TiTaO4 (I-4m2), at 12 GPa / DFT-PBEsol / density of states N(E) averaged over approximately EF ± 0.2 eV 0.471 states/eV per atom
Pb3Si5 (Pmm2) / DFT-PBE / formation enthalpy 0.37 eV per atom
Hf4AlN3 (P63/mmc) / PET-OMAD-S (machine-learned potential) / softest optical mode frequency at q = 0 (negative if unstable) 35.73 cm⁻¹
Cd2AsBr (R3m) / PBE+D3(BJ) / cell parameter a 4.472 angstrom / cell length c 21.34 angstrom / volumetric mass density 5.116 g/cc / mean nearest-neighbor separation 2.639 angstrom